According to DFT (LDA), orthorhombic perovskite BTO (remark: doubtful: it includes the strain energy of another functional's geometry) has an energy relative to the P4mm structure of -0.05 meV/atom.
According to MS2, L10 NiFe in P4/mmm (remark: doubtful: it includes the strain energy of another functional's geometry) has an energy relative to the P4mm structure of -46.44 meV/atom.
According to SCAN, cubic PTO in Pm-3m, cubic (starting from the Pm-3m structure) has an energy relative to the P4mm structure of 28.48 meV/atom.
At the PBE+rVV10L level, cubic STO in Pm-3m, cubic shows an energy relative to the P4mm structure of 0.55 meV/atom.
According to MACE-MPA-0 (machine-learned potential), monoclinic Ag1 Bi1 O2 in C2/m, monoclinic has an energy relative to the P4mm structure of -199.2 meV/atom.
At the DFT-PBE level, PbZrO3 in I4/m shows an energy relative to the P4mm structure of 21.10 meV/atom.